DFT results

CrV4MoO9 in P-3 by DFT-HSE06 → maximum atomic magnetic moment μ_max 2.37 μB, magnetisation μ_0M 0.00 T, energetic preference for ferromagnetism over the lowest-lying alternative ordering -87 meV per magnetic atom
fergusonite cerium niobate by DFT-r2SCAN (remark: the magnetic order is undecided) → maximum atomic magnetic moment μ_max 0.94 μB, magnetisation μ_0M 0.14 T, energetic preference for ferromagnetism over the lowest-lying alternative ordering 0.0 meV per magnetic atom
Ni3CuO in Pm-3m by DFT-r2SCAN → maximum atomic magnetic moment μ_max 0.36 μB, magnetisation μ_0M 0.00 T, Fermi-level spin polarization magnitude 0.00 %, energetic preference for ferromagnetism over the lowest-lying alternative ordering -6 meV per magnetic atom
KBa2CrTa2O9 in P-3m1 by DFT-r2SCAN → maximum atomic magnetic moment μ_max 2.40 μB, magnetisation μ_0M 0.00 T, energetic preference for ferromagnetism over the lowest-lying alternative ordering -18 meV per magnetic atom